First-principles data

| Formula | Space group | System | Method | Remark | Result |
|---|---|---|---|---|---|
| Ir₄CoPtNi₂ | No. 115 | (2,2) superlattice | PET-OMat-S (machine-learned potential) | - | energy of formation 0.01 eV/atom |
| AlGaS2Te | Pmm2 | 2 + 2 superlattice | r2SCAN | - | volume 25.8 Å³/atom |
| K₂InCuCl₆ | No. 225 | - | MACE-MPA-0 (machine-learned potential) | - | volume 26.3 Å³/atom |
| Ge₂SeTe | - | atomically thin sheet | HSEsol | doubtful | ionization energy 4.27 eV |
| WCo₄Pt | No. 216 | - | AM05 | - | net moment 0.61 μB/atom |
| Sc4AuCu2Cd | R-3m | - | r2SCAN | - | volume 18.9 Å³/atom |
| bismuth selenoiodide | No. 186 | - | LDA | - | mean electron mass 0.62 m_e |
| AgNiIn₂ | No. 187 | - | HSE06 | - | volume 18.5 Å³/atom |